| formula | case | functional | remark | result |
|---|---|---|---|---|
| silylated SiO$_2$ (α-cristobalite, (101) face) with 2.4 –OSi(CH₃)₃ and 2.4 residual OH per nm² | Mo atom (bonded to 5 Cl, and to O of the surface) of intact adsorbed MoCl5, adsorption density 0.61 nm⁻² | r2SCAN ΔSCF on r2SCAN+rVV10 geometries | its lab check passed, but had no case like this; one of several forms of this termination; its calibration, in a metal, may not carry over; less sure, as electrons probably drifted into a level that the hole pulls down; about the mean of a spin-split line; functionals disagree widely; less sure for a transition metal in a compound | Mo 3d5/2 binding energy (referenced to the vacuum level of the adsorbate-free surface, calibrated to one measured line) 237.30 eV |
| Mo(110)/monoclinic HfO$_2$(010)/Mo(110) with an excess of 5.6 O atoms nm⁻² | Mo atom (bonded to 1 O at 2.15 Å and 10 Mo at 2.56 to 3.19 Å; 2.2 Å from the defect's centre; in the electrode's outer plane) at an O vacancy (1.7 Å into the monoclinic HfO2(010) from the electrode's outer plane) in a stack | LAK ΔSCF on r2SCAN geometries | atoms' shifts narrowly missed their lab check; one small model of the interface | Fermi-level-referenced Mo 3d5/2 binding energy (calibrated with one measured line) 227.94 eV; Mo 3d BE shift vs. the mean BE inside the defect-free electrode -0.24 eV |